Task: estimate the HSE06+D3 result for bromoform (CHBr₃) in P6₃ (at 2 GPa).
Answer: relative change in volume ΔV/V_0 -18.62 %

Task: estimate the HSE06 result for trigonal Li₂Ta₂SeTe₃ in P3m1 (at 2 GPa).
Answer: relative change in volume ΔV/V_0 -3.017 %